RPBE//rev-vdW-DF2 run on scission of surface-bound CCCHCHCC into surface-bound CCHCHCC and a carbon adatom on the Al/Ni termination of NiAl(110) finished: activation barrier from the adsorbed reactant = 1.89 eV
optB88-vdW//rev-vdW-DF2 run on bond scission of adsorbed CH₃N(C)CH₃ that gives CH₃N(C)CH₂* and H* on tungsten (110) (remark: the same calculation in rev-vdW-DF2 missed its lab check) finished: activation barrier from the adsorbed reactant = 0.77 eV
optB88-vdW//rev-vdW-DF2 run on dissociation of adsorbed MoF₆ into adsorbed MoF₅ and F on H-precovered Mo(110) (5.3 H atoms per nm²), surface cell area 1.12 nm² (remark: the same calculation in rev-vdW-DF2 missed its lab check on clean surfaces' barriers; DFT didn't follow the whole path; the saddle is mainly another motion than the bond's breaking; further bonds break past the saddle) finished: activation barrier from the adsorbed reactant = 0.40 eV
r2SCAN+rVV10//rev-vdW-DF2 run on IrH(CO)₂* → IrH(CO)* + CO* on Ir(111) (remark: the same calculation in rev-vdW-DF2 missed its lab check) finished: activation barrier from the adsorbed reactant = 0.22 eV
rev-vdW-DF2 run on the reaction RuO(EtCp)* → Ru(EtCp)* + O* on Ru(10-11) (remark: this method missed its lab check) finished: activation barrier from the adsorbed reactant = 0.16 eV
optB88-vdW//rev-vdW-DF2 run on formation of SiClI* and an adsorbed chlorine atom from SiCl₂I* on silicon-terminated C49-type TiSi₂(021) (Miller indices for a < c < b) (remark: the same calculation in rev-vdW-DF2 missed its lab check; the surface itself rearranges; a bond is so stretched that an adsorbate may be little more than its pieces; the barrier may be far too high, as the path may not begin at the reactant's lowest pose) finished: activation barrier from the adsorbed reactant = 0.58 eV
RPBE//rev-vdW-DF2 run on Al(CH₃)₃_ads → Al(CH₃)₂_ads + CH₃_ads on the Rh(111) slab (areal density of preadsorbed CH₃ = 7.0 nm⁻²), surface cell area 1.01 nm² (remark: the saddle has no imaginary mode on a rigid slab; the saddle is mainly another motion than the bond's breaking; the reactant is unbound in this method, so this means little) finished: activation barrier from the adsorbed reactant = 2.12 eV
RPBE//rev-vdW-DF2 run on the reaction CH3N* → CH2N* + H* on Si-terminated tetragonal MoSi2(112) (remark: the surface itself rearranges; the barrier may be too low, as DFT didn't follow the whole path) finished: activation barrier from the adsorbed reactant = 1.46 eV
r2SCAN+rVV10//rev-vdW-DF2 run on elementary step CoH(PF₃)₃* + * → CoH(PF₃)₂* + PF₃* on Si-terminated CoSi₂(111) (remark: the same calculation in rev-vdW-DF2 missed its lab check) finished: activation barrier from the adsorbed reactant = 1.03 eV
r2SCAN+rVV10//rev-vdW-DF2 run on bond scission of adsorbed CH₃C(CH₃)OH that gives CH₃C(CH₂)OH* and H* on copper (111) (remark: the same calculation in rev-vdW-DF2 missed its lab check) finished: activation barrier from the adsorbed reactant = 0.62 eV
RPBE//rev-vdW-DF2 run on SiClF* → SiCl* + F* on the Si-terminated NbSi₂(101̄2) surface (remark: the surface itself rearranges) finished: activation barrier from the adsorbed reactant = 0.61 eV
rev-vdW-DF2 run on bond cleavage in H₂O* yielding OH* + H* on ε-TaN(101̄1) terminated by N atoms (remark: this method missed its lab check) finished: activation barrier from the adsorbed reactant = 0.17 eV, energy of the transition state relative to the gas-phase reactant = -1.12 eV